DFT results

rhombohedral Ir3Co (space group R-3m); DFT (PBEsol); density of states within about 0.2 eV of the Fermi energy 1.028 states/eV per atom; Fermi velocity averaged over the Fermi surface 5.071 10⁵ m/s; degree of spin polarisation around E_F -12.67 %; largest single-site spin moment (m_max) 1.508 Bohr magnetons
tetragonal Sr5CaZn4 (space group P4/mmm), (110) face, 10.9 Å film; HSE06 hybrid DFT; density of states within about 0.2 eV of the Fermi energy 0.833 states/eV per atom
trigonal LaAlSi2 (space group P-3m1), (11-20) face, 6.2 Å film; HISS+SOC (remark: doubtful); density of states within about 0.2 eV of the Fermi energy 0.212 states/eV per atom
tetragonal MgSc2Ir (space group P4/mmm); DFT (PBEsol); density of states within about 0.2 eV of the Fermi energy 0.627 states/eV per atom
monoclinic Ba4PtP (space group C2/c), (001) face, 6.3 Å film; r2SCAN meta-GGA; density of states within about 0.2 eV of the Fermi energy 0.805 states/eV per atom
SrNiCu2 (space group R-3m), (10-10) surface, 5.9 Å film; DFT (PBEsol) (remark: doubtful); density of states within about 0.2 eV of the Fermi energy 0.698 states/eV per atom
ScMnSi, (100)-oriented slab, about 8 Å thick (on the ordered crystal's own axes), with V for the outermost Mn; SOGGA; density of states within about 0.2 eV of the Fermi energy 0.781 states/eV per atom; degree of spin polarisation around E_F -11.21 %; largest single-site spin moment (m_max) 0.708 Bohr magnetons
LaRhGe (space group I41md); r2SCAN meta-GGA; density of states within about 0.2 eV of the Fermi energy 0.535 states/eV per atom
Hf3Se2 (space group I4/mmm), sheet, 2 layers; optB86b-vdW; density of states within about 0.2 eV of the Fermi energy 0.311 states/eV per atom
hexagonal Ti4InBiN2 (space group P-6m2), (11-20) face, 4.8 Å film; r2SCAN meta-GGA; density of states within about 0.2 eV of the Fermi energy 0.605 states/eV per atom
tetragonal Zr4CoPt (space group I422), (100) face, 9.7 Å film; r2SCAN meta-GGA; density of states within about 0.2 eV of the Fermi energy 1.101 states/eV per atom
tetragonal Cu2PS4 (space group I-42m); DFT-LDA; density of states within about 0.2 eV of the Fermi energy 0.929 states/eV per atom
orthorhombic HfZr2N (space group Cmc21), (100) face, 4.8 Å film; r2SCAN meta-GGA; density of states within about 0.2 eV of the Fermi energy 0.909 states/eV per atom
rhombohedral Sn3P4 (space group R-3m), (11-20) face, 6.1 Å film; r2SCAN meta-GGA; density of states within about 0.2 eV of the Fermi energy 0.364 states/eV per atom
orthorhombic TiSn2 (space group Fddd), (010) face, 9.7 Å film; HSE06 hybrid DFT; density of states within about 0.2 eV of the Fermi energy 0.471 states/eV per atom
monoclinic LuWO4 (space group P2/c), (010) face, 5.5 Å film; HSE03; density of states within about 0.2 eV of the Fermi energy 0.508 states/eV per atom